| Compound | Symmetry | System | Theory | Remark | Result |
|---|---|---|---|---|---|
| W2Se3Te | P3m1 | - | HSE06 | - | computed largest energy gap near the Fermi level 0.933 eV; computed highest occupied to lowest unoccupied eigenvalue gap 0.933 eV |
| HfTi2SiC4 | No. 156 | Zr dopant on a Ti site (Zr_Ti) (site 1 of 2), 1 in 8 | PBEsol | - | computed largest energy gap near the Fermi level 0.684 eV; computed highest occupied to lowest unoccupied eigenvalue gap 0.684 eV |
| MgAg2SiTe4 | No. 121 | Na dopant on an Ag site (Na_Ag), 1 in 8 | mBEEF | - | computed largest energy gap near the Fermi level 1.093 eV; computed highest occupied to lowest unoccupied eigenvalue gap 1.093 eV |
| ordered Ge0.5Si0.5O2 | No. 65 | Br dopant on an O site (Br_O) (next to 1 Ge and 2 Si), 1 in 16 | HSE06 | doubtful: a hybrid seldom loses a moment, so this one has probably kept a false state from its start | computed largest energy gap near the Fermi level 2.957 eV; computed highest occupied to lowest unoccupied eigenvalue gap 0.000 eV; total spin magnetic moment of the cell 0.000 Bohr magnetons; maximum spin magnetic moment on a single atom 0.000 Bohr magnetons |